Calculated properties

[LAK ΔSCF on r2SCAN geometries] amorphous In-Ga oxide (In:Ga = 1:1), hydroxyl's O at an O vacancy holding two H (charge +2) (remark: a learned potential made the glass; some sites aren't minima in HSE06): site-to-site variation (1σ) in the O 1s core-level shift across 8 sites = 0.20 eV
[HSE06 ΔSCF on r2SCAN geometries] amorphous In-Ga-Zn oxide (In:Ga:Zn = 3:1:1), O atom (of those within 4 Å) whose 1s level changes most at an O vacancy holding one H (charge +1) (remark: not checked against measurements; a learned potential made the glass; some sites include a lasting rearrangement of the glass): site-to-site variation (1σ) in the O 1s core-level shift across 24 sites = 0.47 eV
[HSE06 ΔSCF on r2SCAN geometries] amorphous In-Zn mixed oxide with a molar In-to-Zn ratio of 5:1, hydroxyl's O at interstitial H (charge +1) (remark: a learned potential made the glass; some sites include a lasting rearrangement of the glass): site-to-site variation (1σ) in the O 1s core-level shift across 28 sites = 0.33 eV
[HSE06 ΔSCF on r2SCAN geometries] glassy Ga2O3, hydroxyl's O at interstitial H (charge -1; with two electrons trapped on metals) (remark: a learned potential made the glass; some sites may ionize in a larger cell; most sites include a lasting rearrangement of the glass): site-to-site variation (1σ) in the O 1s core-level shift across 34 sites = 0.55 eV
[HSE06 ΔSCF on r2SCAN geometries] amorphous 1:2:1 indium-gallium-zinc oxide, O atom (of those within 4 Å) whose 1s level changes most at an O vacancy (charge +2) (remark: not checked against measurements; a learned potential made the glass; some sites aren't minima in HSE06; some sites include a lasting rearrangement of the glass): site-to-site variation (1σ) in the O 1s core-level shift across 34 sites = 0.45 eV